At the HSE06 (partly with r2SCAN force constants) + T-matrix and Boltzmann transport level, Fe on the In site (Fe(In)) in indium gallium zinc oxide (ZnInGaO4) (space group R3m) (ordered structural model, 1×10²⁰ neutral defects per cm³, each with 5 unpaired electrons, at 300 K within the RTA) (remark: the same calculation in r2SCAN missed its lab check; leaves out scattering by the defect's spin or reorientation; the real, disordered material conducts heat much less well) shows a phonon mean free path (below which 50% of the heat is carried) of 160 nm.
At the PBEsol on HSE06 geometries level, a F–La defect pair (F(O)–La(Hf)) in monoclinic hafnium oxide (charge -1, spin 1/2, on the O site with 3 Hf at a mean 2.08 Å, about C1 symmetry, nucleus: O with 4 Hf at 2.12 to 2.29 Å, 2.12 Å from the atom with the most spin) (remark: this charge is never the stable one) shows an isotropic ¹⁷O hyperfine coupling a of -1.04 MHz, an axial ¹⁷O hyperfine coupling b (A∥ = a + 2b) of -6.18 MHz, a quadrupole coupling eQVzz/h of ¹⁷O of 0.27 MHz and a net spin on the atom (in its Voronoi cell) of 0.078 electrons.
At the HSE06-D3(BJ)//r2SCAN+rVV10 with a CCSD(T) cluster correction level, the etch step (*O)3Si(OH) + H2O(g) + H2O(g) → (*O)2Si(OH)2 + *OH + H2O(g) (H2O breaking the Si-O back bond, with a second H2O as the proton's relay) on (101) α-cristobalite SiO2 bearing 4.9 NH2 groups per nm² (lateral cell size: 1.63 nm²) (remark: r2SCAN+rVV10 missed its lab check on barriers; a better way to the gas may need less; a lower path may exist; the surface is metastable, as it has a lower form) shows an overall barrier (largest rise from any state to a later one, desorption included) of 1.94 eV.
According to harmonic transition-state theory on rev-vdW-DF2, the reaction NH* + O* → OH* + N* on Al/Cu-terminated θ-CuAl2(101) (remark: this method missed its lab check on barriers) has a log10 of the forward rate constant in s⁻¹ (200 °C, per site at unit coverages) of -0.3, a log10 of the forward rate constant in s⁻¹ (300 °C, per site at unit coverages) of 2.0 and a log10 of the forward rate constant in s⁻¹ (400 °C, per site at unit coverages) of 3.7.
According to DD-PBE0 on HSE06 geometries, F on O's site next to Zn on Al's site in alpha-Al2O3 (space group R-3c) (charge -1, spin 1/2, about C1 symmetry, nucleus: Al with 5 O at 1.81 to 2.02 Å and 1 F at 2.10 Å, 2.84 Å from the atom with the most spin) (remark: this charge is never the stable one) has a quadrupole coupling eQVzz/h of ²⁷Al of -6.02 MHz and a net spin on the atom (in its Voronoi cell) of 0.034 electrons.